First-principles data

We ran r2SCAN with HSE06's shift on glassy Se72As15Ge13 (remark: a learned potential made the glass; this method failed a lab check: Tauc gap, between like materials) and found that its computed optical band gap Eg from the Tauc plot is 1.785 eV.

We ran r2SCAN with HSE06's shift on glassy SiO2-TiO2-B2O3 (26.6 mol% TiO2 and 6.4 mol% B2O3, balance SiO2) (remark: a learned potential made the glass) and found that its computed optical band gap Eg from the Tauc plot is 5.083 eV and its index of refraction at 633 nm is 1.601.

When glassy SiO2-CaO-MgO (30 mol% CaO and 15 mol% MgO, balance SiO2) is calculated with r2SCAN with HSE06's shift (remark: a learned potential made the glass), the computed optical band gap Eg from the Tauc plot is 6.284 eV and the index of refraction at 633 nm is 1.612.

When glassy La2O3-HfO2-SiO2 (27.5 mol% HfO2 and 19.8 mol% SiO2, balance La2O3) is calculated with r2SCAN with HSE06's shift (remark: a learned potential made the glass), the computed optical band gap Eg from the Tauc plot is 5.367 eV and the index of refraction at 633 nm is 2.005.

When glassy Si0.78Al0.22O0.77N0.74 is calculated with r2SCAN with HSE06's shift (remark: a learned potential made the glass), the computed optical band gap Eg from the Tauc plot is 5.097 eV and the index of refraction at 633 nm is 1.798.

When glassy MgO-doped SiO2 (14 mol% MgO) is calculated with r2SCAN with HSE06's shift (remark: a learned potential made the glass), the computed optical band gap Eg from the Tauc plot is 6.977 eV and the index of refraction at 633 nm is 1.488.

We ran r2SCAN with HSE06's shift on glassy Si0.92Al0.08O0.14N1.22 (remark: a learned potential made the glass) and found that its computed optical band gap Eg from the Tauc plot is 4.693 eV and its index of refraction at 633 nm is 2.007.

When glassy La2O3-ZrO2-HfO2 (27.4 mol% La2O3 and 24.2 mol% HfO2, balance ZrO2) is calculated with r2SCAN with HSE06's shift (remark: a learned potential made the glass), the computed optical band gap Eg from the Tauc plot is 5.189 eV and the index of refraction at 633 nm is 2.096.

When glassy Se80Si15Ge5 is calculated with r2SCAN with HSE06's shift (remark: a learned potential made the glass; this method failed a lab check: Tauc gap, between like materials), the computed optical band gap Eg from the Tauc plot is 1.836 eV.

We ran r2SCAN with HSE06's shift on amorphous Si51B25Zr24 oxynitride with 24% N (remark: a learned potential made the glass) and found that its computed optical band gap Eg from the Tauc plot is 4.418 eV and its index of refraction at 633 nm is 1.791.

We ran r2SCAN with HSE06's shift on glassy Lu2O3-doped Ta2O5 (10 mol% Lu2O3) (remark: a learned potential made the glass) and found that its computed optical band gap Eg from the Tauc plot is 4.629 eV and its index of refraction at 633 nm is 2.109.

We ran r2SCAN with HSE06's shift on glassy S58Si21Se21 (remark: a learned potential made the glass; this method failed a lab check: Tauc gap, between like materials) and found that its computed optical band gap Eg from the Tauc plot is 2.315 eV.